Simulation summary

Calculations on a gain peak (mostly the Ge-H stretch of GeH bonded to three Si) in the infrared difference spectrum (after less before, reacting groups only, field normal to the surface, 20 cm-1 line width) of the step GeH4(g) → GeH3* + H* (at neighbouring atoms of two dimers in one row (bare Ge and bare Ge)) on bare Si(001)-2×1 (A_cell = 2.4 nm²) with r2SCAN+rVV10 (remark: the product may have lower forms) yield a harmonic wavenumber of 2054 cm-1.
Calculations on the band of the rock of CH3 bonded to Si (mixed with the antisymmetric Si-C stretch of CH3 bonded to Si; the 4th highest in wavenumber of 4 such; one mode per cell) at the reacting site after the step O-H* + SiMe3Cl → O-SiMe2Cl* + CH4 on α-cristobalite SiO2(101) surface with 4.9 single silanol groups per nm² (A_cell = 1.6 nm²) with r2SCAN+rVV10 (remark: such values missed their lab check in r2SCAN+rVV10; the product may have lower forms) yield a harmonic wavenumber of 699 cm-1 and a harmonic wavenumber with D in place of H of 549 cm-1.